First-principles data

Gd2 Pd3 Pt1 Sn2 (P3m1, trigonal) was studied in r²SCAN, where its Vzz(Pt) equals 2.21 ×10²¹ V/m² and its Pt quadrupolar asymmetry parameter ηQ equals 0.00. Au1 Cu1 Pt1 (Cmcm, orthorhombic) was studied in r²SCAN, where its Vzz(Pt) equals 4.03 ×10²¹ V/m² and its Pt quadrupolar asymmetry parameter ηQ equals 0.01. Within HSE06 + spin-orbit coupling, the interface of Si0.5Ge0.5 with Ge0.875Sn0.125, (001) orientation, at the in-plane lattice constant of Ge (remark: the electron barrier from the first layer into the second missed its lab check) is found to have a conduction band lineup (Ge0.875Sn0.125 measured from Si0.5Ge0.5) of 0.291 eV and a calculated energy gap of Ge0.875Sn0.125 of 0.461 eV. As3 Be2 P1 Sn2 (C2, monoclinic) was studied in r²SCAN, where its vib. free energy (298 K) equals 6 meV/atom. Ag3 Ge5 P6 (I-43m, cubic) (evaluated at temperature T = 300 K) was studied in r²SCAN, where its 100 × τ_4ph⁻¹/τ_total⁻¹ for heat-carrying modes equals 24 and its percentage contribution of tunneling to thermal conductivity equals 43. Within HSE06 + spin-orbit coupling, holes in LiY3Si2O8F2 (C2/c) (remark: The holes are so heavy that they may hop rather than move in bands, which the calculation assumes) is found to have a Seebeck coefficient at 300 K and a carrier concentration of 1e+21 cm⁻³ of 145 μV/K. Within r²SCAN, Ba2 H6 Pt1 (Cmce, orthorhombic) (evaluated at temperature T = 300 K) is found to have an a-axis lattice thermal conductivity of a single 100 nm grain of 1.7 W/(m K). KTh2Se6 (Immm) was studied in r2SCAN+rVV10, where its daylight transmittance of a 10 nm film equals 70 %. Within r2SCAN + spin-orbit coupling, p-type carriers in Ba2 S5 Zn1 Zr1 (Cmc2_1, orthorhombic) (remark: The undoped crystal's own electrons and holes change the coefficient by 10 μV/K or more up to 10¹⁸ per cm³ at 900 K, and the second set's often at heavier doping and lower temperature too. Those values hang on the gap, and on giving electrons and holes the same relaxation time. r2SCAN usually makes a gap too narrow. HSE06 gives these bands a gap of 1.78 eV) is found to have a Seebeck coefficient at 300 K and a carrier concentration of 1e+21 cm⁻³ of 67 μV/K. Within r2SCAN + spin-orbit coupling, Mn2 Te4 Ti1 (C2/m, monoclinic) is found to have a manganese orbital moment m_orb for the [0.38 0 1] spin direction of 0.036 Bohr magnetons, a titanium orbital moment m_orb for the [0.38 0 1] spin direction of -0.022 Bohr magnetons, a Mn orbital magnetic moment (spin quantization axis along b) of 0.034 Bohr magnetons and a Ti orbital magnetic moment (spin quantization axis along b) of -0.050 Bohr magnetons. Ge2 Ir1 Rh1 Y1 (I-4m2, tetragonal) was studied in r²SCAN, where its Vzz(Ir) equals -3.43 ×10²¹ V/m² and its Ir quadrupolar asymmetry parameter ηQ equals 0.00. Within HSE06 + spin-orbit coupling, holes in Cu2MgSn3S8 (R-3m) is found to have a max. power factor/τ (T = 300 K) of 40 ×10¹⁰ W/(m K² s), a max. power factor/τ (T = 600 K) of 61 ×10¹⁰ W/(m K² s) and a max. power factor/τ (T = 900 K) of 71 ×10¹⁰ W/(m K² s). A manganese-for-tin substitution in Al1 O6 Sb1 Sn1 (P-31c, trigonal) was studied in r2SCAN with HSE06 band edges (remark: further charges may be stable), where its trap level Et − Ev (0/−1) equals 2.50 eV and its trap depth Ec − Et (0/−1) equals 1.06 eV. Within r2SCAN+rVV10 with HSE06 band edges, an orthorhombic Ba2ZnSb2(010)/rhombohedral BaNiF6(10-10) stack (remark: this method missed its lab check) is found to have a conduction band lineup (Ba2ZnSb2 measured from BaNiF6) of 0.35 eV. Tl2RhBr6 (Fm-3m) was studied in HSE, where its max. abs. magnetic moment per Rh atom (within atomic spheres) equals 0.69 Bohr magnetons. Within r2SCAN+rVV10 with HSE06 band edges, a monoclinic BiVO4(010)/rhombohedral ZnPdF6(01-12) stack (remark: this method missed its lab check) is found to have a conduction band lineup (BiVO4 measured from ZnPdF6) of 0.82 eV. a film of cubic FeNi3(100) on tetragonal NbP(001) was studied in r2SCAN+rVV10 (remark: the work of separation and contact potential missed their lab checks), where its shortest interatomic distance across the interface equals 2.23 Å and its contact potential difference V_CPD equals 0.40 eV. Within r2SCAN + spin-orbit coupling, negative charge carriers (e⁻) in Pt1 S5 Ta1 (Cmcm, orthorhombic) (remark: The undoped crystal's own electrons and holes change the coefficient by 10 μV/K or more up to 10²⁰ per cm³ at 300 K, up to 10²⁰ at 600 K and up to 10²¹ at 900 K, and the second set's often at heavier doping and lower temperature too. Those values, of which some even have their sign reversed, hang on the overlap, and on giving electrons and holes the same relaxation time. r2SCAN can close a real gap. HSE06 gives these bands no gap) is found to have a Seebeck coefficient at 900 K and a carrier concentration of 1e+18 cm⁻³ of 5 μV/K, a Seebeck coefficient at 900 K and a carrier concentration of 1e+19 cm⁻³ of 5 μV/K, a Seebeck coefficient at 900 K and a carrier concentration of 1e+20 cm⁻³ of 4 μV/K and a Seebeck coefficient at 900 K and a carrier concentration of 1e+21 cm⁻³ of -4 μV/K. A chlorine-for-oxygen substitution in takedaite (tricalcium diborate) (Δμ at the growth limit of lowest defect ΔHf) was studied in r2SCAN with HSE06 band edges, where its charge-state +1 formation energy (EF at the VB maximum) equals -0.82 eV. Within r2SCAN+U, Bi1 Cu1 Ir1 O5 (P-1, triclinic) is found to have a total magnetic moment per atom of 0.00 μB per atom. a film of monoclinic Co2Al9(101) on trigonal Ge2Sb2Te5(0001) was studied in r2SCAN+rVV10, where its interfacial dipole energy equals 0.00 eV. Ru(0001) on LiAlO2(100) (γ-LiAlO2 structure) was studied in r2SCAN+rVV10, where its separation between the metal and substrate slabs equals 1.99 Å. Within r2SCAN with HSE06 band edges, a carbon-for-nitrogen substitution in As26 Ga27 N1 (P1, triclinic) (Δμ at the growth limit of lowest defect ΔHf) is found to have a formation energy (EF = Eg/2) of -0.03 eV. A neutral vacancy on the iron sublattice in epsilon-Fe5Al8 (Wyckoff position 12e at (0.36, 0, 0), Fe-rich limit) was studied in r²SCAN (remark: ends as Al on Fe's site beside a vacancy of Al), where its E_form equals 0.60 eV.